Simulation summary

crystal	space group	method	remark	ΔE_mix vs. F-43m AlAs and F-43m GaAs [meV atom⁻¹]
CuAu-ordered AlGaAs2	P-4m2	WC	doubtful: it includes the strain energy of another functional's geometry	4.068